Task: estimate the DFT (r2SCAN) result for orthorhombic Zr6Ir5Cu in Immm.
Answer: mean Bader charge (Zr) 1.66 e, mean Bader charge (Ir) -1.83 e and mean Bader charge (Cu) -0.80 e